wolfram (Im-3m, #229), vacancy-assisted calcium migration, on W's site, paired with a vacancy of W by DFT (r2SCAN) (remark: this method missed its lab check on differences between solutes) => Q with thermal equilibrium vacancies 5.05 eV, extrinsic diffusion activation energy (fixed vacancy concentration) 1.44 eV
Ru2Al3 (I4/mmm, #139), vacancy-assisted vanadium migration, on Al's site, paired with a vacancy of Al, rich limits set by the pure elements or spontaneous vacancies, ignoring other compounds by DFT (r2SCAN) (remark: this method missed its lab check; diffusion in real samples may be far faster) => Ea for diffusion, equilibrium cv, Ru-rich 3.04 eV, Ea for diffusion, equilibrium cv, Al-rich 4.32 eV
ZrC (Fm-3m), Cr migration by the vacancy mechanism, on Zr's site, paired with a vacancy of Zr, rich limits set by the pure elements or spontaneous vacancies, ignoring other compounds by DFT (r2SCAN) (remark: this method missed its lab check; a lower path may be missing; diffusion in real samples may be far faster) => Ea for diffusion, equilibrium cv, Zr-rich 10.97 eV, Ea for diffusion, equilibrium cv, C-rich 9.83 eV
Ni2Al3 (P-3m1, #164), vacancy-assisted vanadium migration, on Ni's site, paired with a vacancy of Ni, rich limits set by the pure elements or spontaneous vacancies, ignoring other compounds by PBEsol on r2SCAN geometries (remark: the same calculation in r2SCAN missed its lab check; an upper bound; diffusion in real samples may be far faster) => Ea for diffusion, equilibrium cv, Ni-rich 3.68 eV, Ea for diffusion, equilibrium cv, Al-rich 2.12 eV